First-principles data

crystal & symmetry & functional & shear modulus μ [GPa] & tensile modulus [GPa] \\
\hline
FeMn5Ag6F36 & P-1, No. 2 & r²SCAN+U & 12 & 33 \\
TaHf3Bi4Rb7O18 & Pm, No. 6 & r²SCAN & 30 & 74 \\
InZr4N & P2/m, No. 10 & r²SCAN & 55 & 142 \\
Bi6Au11ReSb12Te6 & P3, No. 143 & r²SCAN & 23 & 63 \\
CrCuO4 & P21/m, No. 11 & r²SCAN+rVV10 & 39 & 98 \\
PbB4O7 & Pmn21, No. 31 & r²SCAN & 128 & 303 \\
ZnCdMg14O16 & P4/mmm, No. 123 & r²SCAN & 119 & 289 \\
RuReB3 & P63mc, No. 186 & r²SCAN & 236 & 573 \\
AlPt2Y & P63/mmc, No. 194 & r²SCAN & 49 & 132 \\
Ni6La2Ca3 & R-3m, No. 166 & r²SCAN+rVV10 & 19 & 51 \\
NaBC & P-6m2, No. 187 & r²SCAN & 117 & 276 \\
MgZnSnO4 & I-42d & r²SCAN & 75 & 195 \\